Simulation summary

With DFT (PBE), we obtain for a monoclinic MgCdZnO3(010) slab [Cm, No. 8] (film 10.0 angstroms in thickness) an electron affinity of 4.34 eV.

With DFT (PBE), we obtain for a tetragonal hafnium oxide(100) slab (film 3.5 angstroms in thickness) an electron affinity of 1.93 eV. Measurements on HfO2 (phase not stated) find an electron affinity of 2.5 eV.

Calculations on a rhombohedral MgSnSSe(11-20) slab [R3m, No. 160] (film 7.8 angstroms in thickness) with DFT (PBE) yield an electron affinity of 3.31 eV.

With DFT (LDA), we obtain for a 2D sheet of monoclinic In5GaTe2Se4 [Cm, No. 8] (1 ML) (remark: doubtful) an electron affinity of 4.62 eV.

Calculations on the (11-20) surface of SrCaO2 [P-6m2] (8.5 Å film) with PBE+D3(BJ) yield an electron affinity of 1.39 eV.

With r2SCAN+rVV10, we obtain for a rhombohedral ordered Ga0.25Al0.75As0.25Sb0.75(11-20) slab [R3m, No. 160] (film 8.6 angstroms in thickness) an electron affinity of 4.09 eV.

Calculations on the (110) facet of tetragonal SnS2 (tin disulfide) [I-42d, No. 122] (film 7.8 angstroms in thickness) with WC yield an electron affinity of 4.89 eV. In experiments on SnS2 (P-3m1), the electron affinity is 4.16 eV (single crystal, 300 K, slight surface contamination, possible band bending, XPS and IPES).

With r2SCAN+rVV10, we obtain for a TlSe-type thallium indium disulfide(100) slab [I4/mcm, No. 140] (film 15.5 angstroms in thickness) an electron affinity of 4.70 eV.

Calculations on a 2D sheet of bismuthinite (bismuth sulfide) (2L) with HSE06@PBE yield an electron affinity of 3.99 eV.

Calculations on an α-lead fluoride(010) slab [Pnma, No. 62] (film 9.6 angstroms in thickness) with DFT (LDA) yield an electron affinity of 2.24 eV.

Calculations on a monoclinic GeSi2N4(010) slab [P2_1/m, No. 11] (film 5.9 angstroms in thickness) with DFT (LDA) yield an electron affinity of 4.97 eV.

Calculations on a 2D sheet of rhombohedral GeSb2Se4 [R3m, No. 160] (1 ML) with rev-vdW-DF2 (remark: doubtful) yield an electron affinity of 5.74 eV.

Calculations on a cubic TiRuTe(110) slab [F-43m, No. 216] (film 10.7 angstroms in thickness) with WC yield an electron affinity of 3.83 eV.

Calculations on a monoclinic Al4N3F3(100) slab [C2, No. 5] (film 12.2 angstroms in thickness) with PBE0@PBE yield an electron affinity of 2.46 eV.

With HSEsol, we obtain for a 2D sheet of InGa2Al3Te6 (remark: doubtful) an electron affinity of 3.22 eV.

With revPBE+D3(BJ), we obtain for the (11-20) facet of rhombohedral NaBiS2 (sodium bismuth sulfide) [R-3m, No. 166] (film 4.1 angstroms in thickness) an electron affinity of 2.41 eV.

Calculations on a tetragonal ordered Sc0.5Al0.5N(110) slab [P4/mmm, No. 123] (film 8.6 angstroms in thickness) with DFT (PBE) yield an electron affinity of 2.31 eV.

With PBE+D3(BJ), we obtain for the (11-20) surface of Li4CdP2 [R-3m] (10.9 Å film) an electron affinity of 3.38 eV.

With DFT (LDA), we obtain for a 2D sheet of 2H-lead iodide [P-3m1, No. 164] (2L) an electron affinity of 4.26 eV.

With DFT (PBE), we obtain for a trigonal Pb3SeTe2(10-10) slab [P-3m1, No. 164] (film 3.9 angstroms in thickness) an electron affinity of 3.98 eV.

With PBE+D3, we obtain for a hexagonal Na6SbBi(11-20) slab [P-6m2, No. 187] (film 5.4 angstroms in thickness) an electron affinity of 1.89 eV.

Calculations on a sheet of Ge2SSe [Pmc21] (2 layers) with LAK (remark: doubtful) yield an electron affinity of 3.26 eV.

Calculations on the (100) surface of tetragonal WO3 [P4/ncc] (5.2 Å film) with hybrid DFT (HSE06) yield an electron affinity of 5.21 eV. In the lab, WO3 (P21/c) shows an electron affinity of 6.4 eV.

Calculations on a 2D sheet of monoclinic ZrPtS2Se2 [Pm, No. 6] (1 ML) with optB88-vdW (remark: doubtful) yield an electron affinity of 4.99 eV.

Calculations on a 2D sheet of monoclinic ordered SnS1.5Se0.5 [C2/m, No. 12] (1 ML) with rev-vdW-DF2 yield an electron affinity of 5.51 eV.

Calculations on the (010) surface of ScInN2 [Pmmn] (9.1 Å film) with rev-vdW-DF2 yield an electron affinity of 3.03 eV.

With hybrid DFT (HSE06), we obtain for a trigonal ordered Mg0.5Cd0.5S(11-20) slab [P3m1, No. 156] (film 6.2 angstroms in thickness) an electron affinity of 3.32 eV.

Calculations on a rhombohedral ordered In0.25Ga0.75Sb(11-20) slab [R3m, No. 160] (film 11.2 angstroms in thickness) with DFT (r2SCAN) yield an electron affinity of 4.04 eV.

With PBE+D3(BJ), we obtain for a 2D sheet of Janus SnSSe [P3m1, No. 156] (4L) (remark: doubtful) an electron affinity of 5.04 eV.

Calculations on a CdSb-type zinc monoantimonide(001) slab (film 4.0 angstroms in thickness) with DFT (r2SCAN) yield an electron affinity of 3.58 eV.

Calculations on the (11-20) surface of CdZnO2 [R3m] (6.6 Å film) with DFT (LDA) yield an electron affinity of 5.17 eV.

With PBE0@PBE, we obtain for the (001) surface of KO4I [I41/a] (9.7 Å film) an electron affinity of 4.17 eV.